{"formula": "missing O atom with 2 H atoms added, near the boundary of amorphous HfO₂ on amorphous Al₂O₃", "case": "0.1 angstroms inside the Al₂O₃ (amorphous) from interface 1", "xc": "HISS", "remark": "one site in one model; a nearby site is lower; a lower state of another sort isn't counted; the same calculation in HSE06 missed its lab check", "thermodynamic transition level ε(+2/0) relative to the valence band maximum of amorphous HfO₂ [eV]": 4.13}
{"formula": "an O vacancy near the interface of amorphous HfO2 on amorphous In2O3", "case": "3.7 Å into the amorphous In2O3 from interface 1, at a site bonded to 3 In", "xc": "HSE06", "remark": "one site in one model; one charge is only metastable; the glass itself may hold the carrier; a lower structure may be missing; this method missed its lab check", "thermodynamic transition level ε(+2/0) relative to the valence band maximum of amorphous HfO₂ [eV]": 2.31, "(+2/0) charge transition level below the CBM of amorphous HfO₂ [eV]": 3.25}
{"formula": "V_O + Cl near the interface of a-HfO₂ on a-SiO₂", "case": "1.2 angstroms inside the HfO₂ (amorphous) from interface 1", "xc": "HSE06", "remark": "one site in one model; a metastable level; the glass itself may hold the carrier; this method missed its lab check", "thermodynamic transition level ε(0/-1) relative to the valence band maximum of amorphous HfO₂ [eV]": 4.70}